When SiHBr* dissociation into SiBr* and H* on the Si-terminated C49-TiSi₂(021) surface (a < c < b) is calculated with harmonic transition-state theory on rev-vdW-DF2 (remark: this method missed its lab check on barriers), the log10 of the forward rate constant in s⁻¹ (200 °C) is 11.3, the log10 of the forward rate constant in s⁻¹ (300 °C) is 11.6, the log10 of the forward rate constant in s⁻¹ (400 °C) is 11.9 and the log10 of the backward rate constant in s⁻¹ (300 °C, per site at unit coverages) is 7.0.
When the reaction SiHN(C(CH3)(NCH(CH3)2))(CH(CH3)2)* → iPr-amd* + SiH* on Co(0001) (iPr-amd: N,N'-diisopropylacetamidinate) is calculated with harmonic transition-state theory on RPBE//rev-vdW-DF2, the log10 of the forward rate constant in s⁻¹ (200 °C) is 2.7, the log10 of the forward rate constant in s⁻¹ (300 °C) is 4.4, the log10 of the forward rate constant in s⁻¹ (400 °C) is 5.6 and the log10 of the backward rate constant in s⁻¹ (300 °C, per site at unit coverages) is 7.8.
When the reaction Al(N(CH3)2)(CH3)2* → Al(CH3)2* + N(CH3)2* on Al-terminated γ-TiAl(110) is calculated with harmonic transition-state theory on optB88-vdW//rev-vdW-DF2 (remark: the same calculation in rev-vdW-DF2 missed its lab check on barriers; further bonds break past the saddle), the log10 of the forward rate constant in s⁻¹ (200 °C) is 6.5, the log10 of the forward rate constant in s⁻¹ (300 °C) is 7.8, the log10 of the forward rate constant in s⁻¹ (400 °C) is 8.7, the log10 of the backward rate constant in s⁻¹ (300 °C, per site at unit coverages) is 9.3 and the log10 of the reaction probability per collision from the gas (300 °C) is 0.0.
When the reaction of adsorbed cyclo[CH(O)CH₂CH₂CHCHCH₂CH₂CH] with adsorbed O to adsorbed cyclo[CCH₂CH₂CHCH(O)CH₂CH₂CH] and OH on Ir(211) is calculated with harmonic transition-state theory on rev-vdW-DF2 (remark: this method missed its lab check on barriers; a lower path, on which other bonds change too, may exist), the log10 of the forward rate constant in s⁻¹ (200 °C, per site at unit coverages) is -3.8, the log10 of the forward rate constant in s⁻¹ (300 °C, per site at unit coverages) is -0.6, the log10 of the forward rate constant in s⁻¹ (400 °C, per site at unit coverages) is 1.6 and the log10 of the backward rate constant in s⁻¹ (300 °C, per site at unit coverages) is -4.0.
When the reaction IrCl(CO)3* + Si* → Ir(CO)3* + SiCl* on Si-terminated IrSi(011) (axes b < a < c) is calculated with harmonic transition-state theory on rev-vdW-DF2 (remark: this method missed its lab check on barriers), the log10 of the forward rate constant in s⁻¹ (200 °C, per site at unit coverages) is 5.0, the log10 of the forward rate constant in s⁻¹ (300 °C, per site at unit coverages) is 6.4, the log10 of the forward rate constant in s⁻¹ (400 °C, per site at unit coverages) is 7.3 and the log10 of the backward rate constant in s⁻¹ (300 °C, per site at unit coverages) is 1.4.
When the surface reaction cyclo[C(CHC)CHCHCHCHCH](ads) → cyclo[C(CC)CHCHCHCHCH](ads) + H(ads) on Ru(101̄5) is calculated with harmonic transition-state theory on rev-vdW-DF2 (remark: this method missed its lab check on barriers), the log10 of the forward rate constant in s⁻¹ (200 °C) is 6.2, the log10 of the forward rate constant in s⁻¹ (300 °C) is 7.5, the log10 of the forward rate constant in s⁻¹ (400 °C) is 8.4 and the log10 of the backward rate constant in s⁻¹ (300 °C, per site at unit coverages) is 6.7.
When the reaction BN* → B* + N* on Si-terminated PtSi(011) (axes b < a < c) is calculated with harmonic transition-state theory on RPBE//rev-vdW-DF2 (remark: the surface itself rearranges; the barrier may be far too high, as the path may not begin at the reactant's lowest pose), the log10 of the forward rate constant in s⁻¹ (200 °C) is -15.8, the log10 of the forward rate constant in s⁻¹ (300 °C) is -10.8 and the log10 of the forward rate constant in s⁻¹ (400 °C) is -7.3.
We ran harmonic transition-state theory on RPBE//rev-vdW-DF2 on the elementary step NbCl₅(ads) + H(ads) → NbCl₄(ads) + HCl(ads) on the Si-terminated (101̄2) surface of NbSi₂ (remark: a lower path, on which other bonds change too, may exist) and found that its log10 of the forward rate constant in s⁻¹ (200 °C, per site at unit coverages) is -9.7, its log10 of the forward rate constant in s⁻¹ (300 °C, per site at unit coverages) is -5.6, its log10 of the forward rate constant in s⁻¹ (400 °C, per site at unit coverages) is -2.7 and its log10 of the backward rate constant in s⁻¹ (300 °C, per site at unit coverages) is -1.9.
We ran harmonic transition-state theory on RPBE//rev-vdW-DF2 on the reaction MoO((CH3)3CN)* → Mo((CH3)3CN)* + O* on Mo(111) and found that its log10 of the forward rate constant in s⁻¹ (200 °C) is 3.1, its log10 of the forward rate constant in s⁻¹ (300 °C) is 4.9, its log10 of the forward rate constant in s⁻¹ (400 °C) is 6.1 and its log10 of the backward rate constant in s⁻¹ (300 °C, per site at unit coverages) is 10.9.
We ran harmonic transition-state theory on rev-vdW-DF2 on the loss of one H atom from adsorbed CH₃C(CH₃)N to the W(110) surface, leaving CH₃C(CH₂)N* and H* (remark: this method missed its lab check on barriers) and found that its log10 of the forward rate constant in s⁻¹ (200 °C) is 8.0, its log10 of the forward rate constant in s⁻¹ (300 °C) is 8.9, its log10 of the forward rate constant in s⁻¹ (400 °C) is 9.5 and its log10 of the backward rate constant in s⁻¹ (300 °C, per site at unit coverages) is 2.2.
When surface decomposition of AlH₂Br* to AlH₂* + Br* on the Al termination of Al₃Ta(110) is calculated with harmonic transition-state theory on optB88-vdW//rev-vdW-DF2 (remark: the same calculation in rev-vdW-DF2 missed its lab check on barriers), the log10 of the forward rate constant in s⁻¹ (200 °C) is 7.2, the log10 of the forward rate constant in s⁻¹ (300 °C) is 8.2, the log10 of the forward rate constant in s⁻¹ (400 °C) is 8.9, the log10 of the backward rate constant in s⁻¹ (300 °C, per site at unit coverages) is 11.5 and the log10 of the reaction probability per collision from the gas (300 °C) is 0.0.
When the reaction Rh(acac)(cod)* → Rh(cyclo[CH2CH2CHCHCH2CHCHCH])(acac)* + H* on Rh(111) precovered with 0.6 acac per nm² (1.57 nm² cell, acac: acetylacetonate, cod: 1,5-cyclooctadiene) is calculated with harmonic transition-state theory on RPBE//rev-vdW-DF2 (remark: may be too fast, as any rise to the separated fragments isn't counted; the reactant is unbound in this method, so this means little), the log10 of the forward rate constant in s⁻¹ (200 °C) is 4.2, the log10 of the forward rate constant in s⁻¹ (300 °C) is 5.8 and the log10 of the forward rate constant in s⁻¹ (400 °C) is 6.9.
When the reaction CH3CH(CH3)CH3* → CH3CH(CH2)CH3* + H* on Al/Co-terminated CoAl(110) is calculated with harmonic transition-state theory on rev-vdW-DF2 (remark: this method missed its lab check on barriers), the log10 of the forward rate constant in s⁻¹ (200 °C) is 6.1, the log10 of the forward rate constant in s⁻¹ (300 °C) is 7.2, the log10 of the forward rate constant in s⁻¹ (400 °C) is 8.0, the log10 of the backward rate constant in s⁻¹ (300 °C, per site at unit coverages) is 4.8 and the log10 of the reaction probability per collision from the gas (300 °C) is -4.4.
We ran harmonic transition-state theory on r²SCAN+rVV10//rev-vdW-DF2 on Al(CH₃CH(CH₂)CH₃)Br* → AlBr* + CH₃CH(CH₂)CH₃* on the Al-terminated Al₃Ti(110) surface (remark: the same calculation in rev-vdW-DF2 missed its lab check on barriers) and found that its log10 of the forward rate constant in s⁻¹ (200 °C) is 7.5, its log10 of the forward rate constant in s⁻¹ (300 °C) is 8.6, its log10 of the forward rate constant in s⁻¹ (400 °C) is 9.1 and its log10 of the backward rate constant in s⁻¹ (300 °C, per site at unit coverages) is 13.1.
When surface decomposition of CH₂CH* to CH₂C* + H* on the Si termination of Mo₃Si(110) is calculated with harmonic transition-state theory on optB88-vdW//rev-vdW-DF2 (remark: the same calculation in rev-vdW-DF2 missed its lab check on barriers), the log10 of the forward rate constant in s⁻¹ (200 °C) is 7.2, the log10 of the forward rate constant in s⁻¹ (300 °C) is 8.2, the log10 of the forward rate constant in s⁻¹ (400 °C) is 9.0 and the log10 of the backward rate constant in s⁻¹ (300 °C, per site at unit coverages) is 10.6.
When the reaction SiH2* → SiH* + H* on Si-terminated CoSi2(111) is calculated with harmonic transition-state theory on r²SCAN+rVV10//rev-vdW-DF2 (remark: the same calculation in rev-vdW-DF2 missed its lab check on barriers), the log10 of the forward rate constant in s⁻¹ (200 °C) is 3.5, the log10 of the forward rate constant in s⁻¹ (300 °C) is 5.2, the log10 of the forward rate constant in s⁻¹ (400 °C) is 6.3 and the log10 of the backward rate constant in s⁻¹ (300 °C, per site at unit coverages) is 0.8.
We ran harmonic transition-state theory on r²SCAN+rVV10//rev-vdW-DF2 on the reaction Mo(CH3C(CH2)(CH3)N)((CH3)3CN)(N(CH3)2)2* → Mo((CH3)3CN)(N(CH3)2)2* + CH3C(CH2)(CH3)N* on Si-terminated hexagonal MoSi2(10-11) (remark: the same calculation in rev-vdW-DF2 missed its lab check on barriers; the saddle has no imaginary mode on a rigid slab; the barrier may be too low, as DFT didn't follow the whole path) and found that its log10 of the forward rate constant in s⁻¹ (200 °C) is 2.0, its log10 of the forward rate constant in s⁻¹ (300 °C) is 4.1, its log10 of the forward rate constant in s⁻¹ (400 °C) is 5.7 and its log10 of the backward rate constant in s⁻¹ (300 °C, per site at unit coverages) is -3.1.
When the reaction CH2CH* → CH2C* + H* on Si-terminated ZrSi2(021) (axes c < a < b) is calculated with harmonic transition-state theory on optB88-vdW//rev-vdW-DF2 (remark: the same calculation in rev-vdW-DF2 missed its lab check on barriers), the log10 of the forward rate constant in s⁻¹ (200 °C) is 4.2, the log10 of the forward rate constant in s⁻¹ (300 °C) is 5.7, the log10 of the forward rate constant in s⁻¹ (400 °C) is 6.8 and the log10 of the backward rate constant in s⁻¹ (300 °C, per site at unit coverages) is 7.4.
We ran harmonic transition-state theory on RPBE//rev-vdW-DF2 on the splitting of SiHCH₃* into CH₃* and SiH* on the tetragonal WSi₂(112) surface with silicon as the outermost layer (remark: the surface itself rearranges) and found that its log10 of the forward rate constant in s⁻¹ (200 °C) is 1.1, its log10 of the forward rate constant in s⁻¹ (300 °C) is 3.1, its log10 of the forward rate constant in s⁻¹ (400 °C) is 4.5 and its log10 of the backward rate constant in s⁻¹ (300 °C, per site at unit coverages) is 0.8.
We ran harmonic transition-state theory on rev-vdW-DF2 on the reaction of adsorbed RuO₃(OH) with adsorbed H to form adsorbed RuO₃ and adsorbed H₂O on the (110) surface of CsCl-structured RuSi terminated by both Ru and Si (remark: this method missed its lab check on barriers; the saddle is only one stage's, and another may be higher; DFT didn't follow the whole path; a reactant or product has no intact minimum) and found that its log10 of the forward rate constant in s⁻¹ (200 °C, per site at unit coverages) is -6.0, its log10 of the forward rate constant in s⁻¹ (300 °C, per site at unit coverages) is -2.6 and its log10 of the forward rate constant in s⁻¹ (400 °C, per site at unit coverages) is -0.2.
When the splitting of surface-bound Si₂Cl₆ into 2 surface-bound SiCl₃ fragments on silicon-terminated Mo₅Si₃(110) is calculated with harmonic transition-state theory on rev-vdW-DF2 (remark: this method missed its lab check on barriers; the path may rise further; a lower path, on which other bonds change too, may exist; only an estimate, as no saddle converged), the log10 of the forward rate constant in s⁻¹ (200 °C) is 5.1, the log10 of the forward rate constant in s⁻¹ (300 °C) is 6.2, the log10 of the forward rate constant in s⁻¹ (400 °C) is 7.0, the log10 of the backward rate constant in s⁻¹ (300 °C, per site at unit coverages) is -9.3 and the log10 of the reaction probability per collision from the gas (300 °C) is -6.5.
When the reaction CH2CH* → C2H2* + H* on Pt(111) is calculated with harmonic transition-state theory on optB88-vdW//rev-vdW-DF2 (remark: the same calculation in rev-vdW-DF2 missed its lab check on barriers), the log10 of the forward rate constant in s⁻¹ (200 °C) is 4.8, the log10 of the forward rate constant in s⁻¹ (300 °C) is 6.3, the log10 of the forward rate constant in s⁻¹ (400 °C) is 7.3 and the log10 of the backward rate constant in s⁻¹ (300 °C, per site at unit coverages) is 5.7.
We ran harmonic transition-state theory on rev-vdW-DF2 on the reaction HBr* → Br* + H* on Si-terminated TiSi(210) (axes b < c < a) (remark: this method missed its lab check on barriers; the saddle is mainly another motion than the bond's breaking) and found that its log10 of the forward rate constant in s⁻¹ (200 °C) is 12.7, its log10 of the forward rate constant in s⁻¹ (300 °C) is 12.8, its log10 of the forward rate constant in s⁻¹ (400 °C) is 12.8, its log10 of the backward rate constant in s⁻¹ (300 °C, per site at unit coverages) is 2.2 and its log10 of the reaction probability per collision from the gas (300 °C) is 0.0.
When the reaction SiCl2* → SiCl* + Cl* on Ni/Si-terminated NiSi(010) (axes b < a < c) is calculated with harmonic transition-state theory on r²SCAN+rVV10//rev-vdW-DF2 (remark: the same calculation in rev-vdW-DF2 missed its lab check on barriers; the surface itself rearranges), the log10 of the forward rate constant in s⁻¹ (200 °C) is 7.1, the log10 of the forward rate constant in s⁻¹ (300 °C) is 8.1, the log10 of the forward rate constant in s⁻¹ (400 °C) is 8.8, the log10 of the backward rate constant in s⁻¹ (300 °C, per site at unit coverages) is 4.8 and the log10 of the reaction probability per collision from the gas (300 °C) is 0.0.